DFT results

MgCdZn2S4 (P3m1)
functional: DFT (PBEsol)
density: 3.848 g/cm³
mean distance to the nearest neighbour: 2.366 Å
lattice constant a: 3.911 Å
lattice constant c: 25.79 Å
mean distance from the S site to its 4 nearest neighbours: 2.405 Å

hexagonal Cd2ZnO3 (cadmium zinc oxide) (No. 187)
functional: DFT (r2SCAN)
density: 6.544 g/cm³
mean distance to the nearest neighbour: 2.183 Å
lattice constant a: 3.780 Å
lattice constant c: 13.87 Å
mean distance from the Cd site to its 5 nearest neighbours: 2.255 Å

orthorhombic BaCaNb2O6 (barium calcium niobium oxide) (No. 38)
functional: DFT (PBE)
density: 5.634 g/cm³
mean distance to the nearest neighbour: 2.155 Å
lattice constant a: 8.144 Å
lattice constant b: 5.736 Å
lattice constant c: 5.795 Å
mean distance from the Nb site to its 6 nearest neighbours: 2.038 Å

hexagonal InGaSe3 (indium gallium selenide) (No. 194)
functional: DFT (PBEsol)
density: 5.688 g/cm³
mean distance to the nearest neighbour: 2.582 Å
lattice constant a: 4.186 Å
lattice constant c: 16.22 Å
mean distance from the Se site to its first shell of neighbours: 2.667 Å

orthorhombic InSbPAs (No. 25)
functional: DFT (PBEsol)
density: 6.356 g/cm³
mean distance to the nearest neighbour: 2.706 Å
lattice constant a: 3.959 Å
lattice constant b: 5.556 Å
lattice constant c: 4.067 Å
mean distance from the Sb site to its 4 nearest neighbours: 2.736 Å

tetragonal Mg2ZrHfO6 (magnesium zirconium hafnium oxide) (No. 123)
functional: DFT (PBE)
density: 5.036 g/cm³
mean distance to the nearest neighbour: 2.209 Å
lattice constant a: 5.781 Å
lattice constant c: 4.087 Å
mean distance from the Mg site to its 12 nearest neighbours: 2.891 Å

monoclinic Hf3Ti2CrN6 (hafnium titanium chromium nitride) (No. 6)
functional: DFT (PBEsol)
density: 10.37 g/cm³
mean distance to the nearest neighbour: 2.119 Å
lattice constant a: 5.352 Å
lattice constant b: 3.084 Å
lattice constant c: 7.445 Å
β of the conventional cell: 90.07 °

HfV3Si8 (Amm2)
functional: DFT (PBEsol)
density: 5.638 g/cm³
mean distance to the nearest neighbour: 2.465 Å
lattice constant a: 7.159 Å
lattice constant b: 3.476 Å
lattice constant c: 13.16 Å
mean distance from the V site to its 10 nearest neighbours: 2.597 Å